DFT results

Calculations on HfN6Ti2W3 (P3m1) with PET-OMat-S (machine-learned potential) (remark: without LO-TO splitting) yield a highest optical phonon frequency at Γ of 570 cm-1.

With DFT-LDA, we obtain for Co2MnTi (Fm-3m) (remark: without LO-TO splitting) a highest optical phonon frequency at Γ of 272 cm-1.

Calculations on NNb (Fm-3m) with vdW-DF-C09 (remark: without LO-TO splitting) yield a highest optical phonon frequency at Γ of 404 cm-1.

With SevenNet-l3i5 (machine-learned potential), we obtain for CNNb2 (Pmm2) (remark: without LO-TO splitting) a highest optical phonon frequency at Γ of 596 cm-1.

Calculations on CHg2OSr (P3m1) with SevenNet-l3i5 (machine-learned potential) (remark: without LO-TO splitting) yield a highest optical phonon frequency at Γ of 461 cm-1.

Calculations on MnFe2Si (Fm-3m) with DFT (PBEsol) (remark: without LO-TO splitting) yield a highest optical phonon frequency at Γ of 353 cm-1.

Calculations on BaAl2ZrO6 (R32) with rigid-ion Morse (force field) (remark: without LO-TO splitting) yield a highest optical phonon frequency at Γ of 866 cm-1.

Calculations on NiHfO3 (R-3) with SevenNet-l3i5 (machine-learned potential) (remark: without LO-TO splitting) yield a highest optical phonon frequency at Γ of 624 cm-1.